{"formula": "Cr4GeSe8", "sg": "F-43m, no. 216", "case": "neutral point defect Se(Cr), 26-atom supercell", "xc": "DFT-LDA", "DOS within ~0.4 eV of EF [states/eV per atom]": 0.271, "spin polarization P close to the Fermi level [%]": 50.92, "total spin magnetic moment of the cell [Bohr magnetons]": 19.95, "largest single-site spin moment (m_max) [Bohr magnetons]": 3.223}
{"formula": "Rh3CoAl4", "sg": "P4/mmm, no. 123", "case": "point defect Pb(Al) (8-fold site), on 1 of 16 sublattice sites", "xc": "DFT (PBEsol)", "DOS within ~0.4 eV of EF [states/eV per atom]": 0.405, "spin polarization P close to the Fermi level [%]": 6.10, "largest single-site spin moment (m_max) [Bohr magnetons]": 0.396}
{"formula": "Mg4YCu", "sg": "Cmmm, no. 65", "case": "point defect Pb(Mg) (site 2 of 6), on 1 of 32 sublattice sites", "xc": "r2SCAN+SOC", "DOS within ~0.4 eV of EF [states/eV per atom]": 0.488}
{"formula": "MgPd4Zn3", "sg": "P4/mmm, no. 123", "xc": "hybrid DFT (HSE06)", "DOS within ~0.4 eV of EF [states/eV per atom]": 0.216, "VRH shear modulus G [GPa]": 57.65, "VRH-averaged elastic modulus E [GPa]": 151.0, "C11 [GPa]": 196.4, "C12 [GPa]": 95.56, "C13 [GPa]": 111.2}
{"formula": "Pd5CuIn2", "sg": "Pbam", "case": "Ag substituting for Cu, 1 in 4", "xc": "hybrid DFT (HSE06)", "DOS within ~0.4 eV of EF [states/eV per atom]": 0.237}
{"formula": "SrNiGe3", "sg": "I4mm, no. 107", "case": "point defect Fe(Ni), on 1 of 5 sublattice sites", "xc": "r2SCAN+rVV10", "DOS within ~0.4 eV of EF [states/eV per atom]": 0.356}
{"formula": "Ca3Pt3Cu", "sg": "Cmcm, no. 63", "case": "neutral point defect V(Cu), 42-atom supercell", "xc": "DFT (PBEsol)", "DOS within ~0.4 eV of EF [states/eV per atom]": 0.414}
{"formula": "Nb4AlB", "sg": "P4/mcc, no. 124", "case": "neutral point defect B(Al), 24-atom supercell", "xc": "DFT-LDA", "DOS within ~0.4 eV of EF [states/eV per atom]": 0.596}
{"formula": "Cu3Au3Ag2In6Sn2", "sg": "Fmm2, no. 42", "xc": "DFT (r2SCAN)", "DOS within ~0.4 eV of EF [states/eV per atom]": 0.295, "E_mix (ref. Au3AgIn3Sn and Cu3AgIn3Sn, both Pmm2) [meV atom⁻¹]": 17.4}
{"formula": "Sn6GeSi3", "sg": "R3m, no. 160", "case": "neutral point defect Sn(Si) (next to 1 Ge and 3 Si), 30-atom supercell", "xc": "vdW-DF2", "remark": "doubtful", "DOS within ~0.4 eV of EF [states/eV per atom]": 0.129}
{"formula": "AuCu4", "sg": "C2/m, no. 12", "xc": "hybrid DFT (HSE06)", "DOS within ~0.4 eV of EF [states/eV per atom]": 0.216}
{"formula": "Hf4ZnGa", "sg": "P4/mcc, no. 124", "case": "point defect Tl(Ga), on 1 of 4 sublattice sites", "xc": "r2SCAN+SOC", "DOS within ~0.4 eV of EF [states/eV per atom]": 1.045}
{"formula": "Y4CNSe2", "sg": "P2/m, no. 10", "xc": "DFT (r2SCAN)", "DOS within ~0.4 eV of EF [states/eV per atom]": 0.247}
{"formula": "BaPdAuGe2", "sg": "Cmme, no. 67", "case": "point defect K(Ba), on 1 of 6 sublattice sites", "xc": "r2SCAN+SOC", "DOS within ~0.4 eV of EF [states/eV per atom]": 0.475}
{"formula": "AuCu4In", "sg": "F-43m, no. 216", "case": "point defect Ag(In), on 1 of 4 sublattice sites", "xc": "DFT (PBEsol)", "DOS within ~0.4 eV of EF [states/eV per atom]": 0.334}
{"formula": "Bi2Sn3As6", "sg": "Cm, no. 8", "case": "point defect Al(Sn) (site 3 of 3), on 1 of 9 sublattice sites", "xc": "SOGGA", "remark": "doubtful", "DOS within ~0.4 eV of EF [states/eV per atom]": 0.307}
{"formula": "Ti3Ta2NbRu6", "sg": "I4/mmm, no. 139", "xc": "DFT (r2SCAN)", "DOS within ~0.4 eV of EF [states/eV per atom]": 1.037}
{"formula": "BaSrPtZn", "sg": "R3m, no. 160", "case": "point defect Ca(Sr), on 1 of 7 sublattice sites", "xc": "hybrid DFT (HSE06)", "DOS within ~0.4 eV of EF [states/eV per atom]": 0.584}
{"formula": "MnSn2SbO8", "sg": "Cmmm", "case": "Bi substituting for Sn, 1 in 4", "xc": "DFT (PBEsol)", "DOS within ~0.4 eV of EF [states/eV per atom]": 0.148, "spin polarization P close to the Fermi level [%]": 42.09, "total spin magnetic moment of the cell [Bohr magnetons]": 6.989, "largest single-site spin moment (m_max) [Bohr magnetons]": 3.131}
{"formula": "Ti5Ru4Al", "sg": "P4/mmm, no. 123", "xc": "DFT (r2SCAN)", "DOS within ~0.4 eV of EF [states/eV per atom]": 0.542}
{"formula": "Y3Au4Si4", "sg": "Immm, no. 71", "case": "point defect Ag(Au) (3-fold site), x_Ag = 25%", "xc": "v2-sregTM", "DOS within ~0.4 eV of EF [states/eV per atom]": 0.389}
{"formula": "HfCrAlC", "sg": "P-6m2, no. 187", "xc": "r2SCAN+rVV10", "DOS within ~0.4 eV of EF [states/eV per atom]": 0.357, "spin polarization P close to the Fermi level [%]": 12.74, "largest single-site spin moment (m_max) [Bohr magnetons]": 2.188}
{"formula": "moncheite (PtTe2)", "case": "point defect Bi(Pt), on 1 of 9 sublattice sites", "xc": "DFT (r2SCAN)", "remark": "doubtful", "DOS within ~0.4 eV of EF [states/eV per atom]": 0.370}
{"formula": "Ta2V3Co", "sg": "R-3m, no. 166", "case": "point defect Ti(V), on 1 of 12 sublattice sites", "xc": "r2SCAN+rVV10", "DOS within ~0.4 eV of EF [states/eV per atom]": 0.990}